First-principles data

With DFT-r2SCAN, we obtain for CaNi2Al3 (space group P6/mmm, #191) a magnetic moment of 0.00 μB per atom. With DFT-r2SCAN, we obtain for the (111) surface of CeSnGe (space group Cmcm, #63) an adsorption energy of whole H2 in r2SCAN of -0.17 eV. With DFT-r2SCAN, we obtain for HgCdSi2As4 (space group I-4) a binding energy of a hydrogen-like donor of 2.2 meV, an orbital radius of a hydrogen-like donor of 182.3 Å and a static permittivity that screens a point charge of 17.7. With DFT-r2SCAN, we obtain for MgP2 (space group Pna21) a shear modulus of 25 GPa and a Young's modulus of 65 GPa. Calculations on Mg2Al2Se5 (space group P-3m1, #164) with r²SCAN+rVV10 yield a magnetic moment of 0.00 μB per atom. Calculations on LuZr2As3 (space group P-3m1) with DFT-r2SCAN yield a bulk modulus of 111 GPa. With r²SCAN+rVV10, we obtain for ordered In0.2Ga0.8As0.9P0.1 (space group P1, #1) a bulk modulus of 73 GPa. Calculations on ordered TiFe2Ge0.5Si0.5 (space group P4/mmm, #123) with DFT-r2SCAN yield a volume of 11.5 Å³ per atom. Calculations on ordered ZnSe0.2S0.8 (space group R3m, #160) with HSE06+D3 yield a formation energy of -0.93 eV per atom. Calculations on CuZn10Ga3Al4V6N24 (space group P1, #1) with DFT-r2SCAN yield a bulk modulus of 182 GPa. With DFT-r2SCAN, we obtain for CaLaAlHfO6 (space group Pc, #7) a hole self-trapping energy of 0.56 eV and a depth of the self-trapped hole's level of 1.57 eV. Calculations on the (001) surface of V3O6(AsO4) (space group P-4m2) with r²SCAN+rVV10 yield a surface energy of 0.20 J/m². Calculations on a neutral Mn vacancy in GdMnBi2 (space group P4/nmm) with DFT-r2SCAN yield a change of the net moment by a vacancy of 3.9 μB. Calculations on VCoP (space group Pnma, #62) with DFT-r2SCAN yield a magnetic moment of 0.00 μB per atom. Calculations on CaMgPd (space group Pnma) with DFT-r2SCAN yield a magnetic moment of 0.00 μB per atom. Calculations on AcCdAsSe (space group Pmmn) with r²SCAN+rVV10 yield a formation energy of -1.36 eV per atom. With DFT-PBEsol, we obtain for Zr7NbNi8BAs7 (space group Pm, #6) a shear modulus of 86 GPa and a Young's modulus of 222 GPa. Calculations on AcBO3 (space group P2_1/m, #11) with DFT-r2SCAN yield a bulk modulus of 101 GPa. Calculations on Mg2CoIr5B2 (space group P4/mbm, #127) with DFT-r2SCAN yield a largest atomic moment of 2.30 μB, a magnetisation of 0.00 T, a size of the spin polarisation at Fermi level of 0.00 % and a lead of parallel spins over the best other order of -22 meV per magnetic atom. Calculations on Ni3RhTe2 (space group P4mm) with DFT-r2SCAN yield a magnetic moment of 0.00 μB per atom. With r²SCAN+rVV10, we obtain for tin(IV) pyrophosphate (space group P6_3/m, #176) a density of 3.59 g/cm³, an energy above competing phases of 7 meV/atom and a cohesive energy of 5.29 eV/atom. With DFT-r2SCAN, we obtain for a neutral Be vacancy in Li6Be2O5 (space group C2) (Be-rich) a formation energy of 7.15 eV. Calculations on ReAu3AlSi (space group P4/nmm, #129) with DFT-r2SCAN yield a volume of 15.5 Å³ per atom. With r²SCAN+rVV10, we obtain for CuMg2AlTe4 (space group I-42m, #121) a density of 4.48 g/cm³, an energy above competing phases of 26 meV/atom and a cohesive energy of 3.38 eV/atom. With r²SCAN+rVV10, we obtain for CuHg2AlTe4 (space group I-4, #82) a magnetic moment of 0.00 μB per atom. Calculations on FeCoSb (space group I4/m, #87) with DFT-r2SCAN yield a mean surface energy of the equilibrium shape of 0.61 J/m², a flatness of the equilibrium shape of 1, an elongation of the equilibrium shape of 1.79 and a formation energy of a 5 nm particle of 0.257 eV per atom. With r²SCAN+rVV10, we obtain for the (01-12) surface of uranium nitride (space group R-3m, #166) a surface energy of 1.79 J/m². With DFT-r2SCAN, we obtain for BiCu15CdZn8Ge7S32 (space group P-4, #81) a density of 4.53 g/cm³, an energy above competing phases of 27 meV/atom and a cohesive energy of 3.60 eV/atom. Calculations on Zr7C6 (space group R-3) with DFT-PBEsol yield a shear modulus of 153 GPa and a Young's modulus of 366 GPa. With DFT-r2SCAN, we obtain for Ca4SnS5 (space group C2/m, #12) an electronic permittivity by r2SCAN of 5.71. Calculations on indium monoselenide (space group Pnnm, #58) with derived from a search for surface states (r²SCAN) yield a share of the crystal's semilocal gap that the face keeps of 98 %. Calculations on Ag15Cd8SnGe8BSe31 (space group P1, #1) with HSEsol yield a density of 5.78 g/cm³.